| Crystal | System | Functional | Remark | ⁶⁷Zn quadrupolar coupling constant C_Q [MHz] |
|---|---|---|---|---|
| amorphous oxide of Ga and Zn in the atomic ratio 1:2 | Zn atom (bonded to 5 O; 3.61 Å from the defect) at an O vacancy (charge 0; the missing O was bonded to 1 Ga and 2 Zn; nearest metals Ga at 1.5 Å, Zn at 1.5 Å, Zn at 2.1 Å, Ga at 3.2 Å and Zn at 3.4 Å) | HSE06 on r²SCAN geometries | such values missed their lab check; a learned potential made the glass | 13.0 |
| amorphous oxide of In and Zn in the atomic ratio 2:1 | Zn atom (bonded to 4 O at 2.00 to 2.02 Å), non-defective cell, melt-quench realization 8 | r²SCAN with semicore states | such values missed their lab check; a learned potential made the glass | 11.9 |